Computed values

We ran r2SCAN on Zr6CoGa2 (P-62m, no. 189) (remark: the magnetic order is undecided) and found that its highest magnetic moment on any atom is 0.11 μB, its μ0M is 0.08 T, its magnitude of the spin polarisation P at the Fermi energy is 10 % and its FM stabilisation energy against the most favourable competing order is 2 meV per magnetic atom. We ran r2SCAN on Hf3MnRu4 (P4/mmm, no. 123) and found that its highest magnetic moment on any atom is 3.93 μB, its μ0M is 0.00 T, its magnitude of the spin polarisation P at the Fermi energy is 0.00 % and its FM stabilisation energy against the most favourable competing order is -19 meV per magnetic atom. We ran r2SCAN+U on LiCrTiO4 (P4_322, no. 95) and found that its highest magnetic moment on any atom is 2.40 μB, its μ0M is 0.00 T and its FM stabilisation energy against the most favourable competing order is -22 meV per magnetic atom. When CaCu5-type ThNi5 is calculated with r2SCAN, the highest magnetic moment on any atom is 0.40 μB, the μ0M is 0.19 T, the magnitude of the spin polarisation P at the Fermi energy is 49 % and the FM stabilisation energy against the most favourable competing order is 16 meV per magnetic atom.